Simulation summary

Compound & Space group & Method & Result \\
\hline
CaAl$_{2}$SiSn & P3m1 & PET-OMAD-S (machine-learned potential) & ΔH$_{f}$ -0.25 eV atom⁻¹ \\
GaCd$_{2}$LiS$_{4}$ & I$\bar{4}$2m & SevenNet-0 (machine-learned potential) & lowest optical-branch frequency at the BZ center (negative for an imaginary mode) 65.94 cm-1 \\